Calculated properties

L10 PdPt by r2SCAN → mixing energy relative to Pd and Pt in the Fm-3m structure -37.23 meV atom⁻¹
L12 Pd<sub>3</sub>Pt by EAM (force field) → mixing energy relative to Pd and Pt in the Fm-3m structure 21.33 meV atom⁻¹
PdPt<sub>3</sub> in Pm-3m by AM05 (remark: doubtful: it includes the strain energy of another functional's geometry) → mixing energy relative to Pd and Pt in the Fm-3m structure -22.91 meV atom⁻¹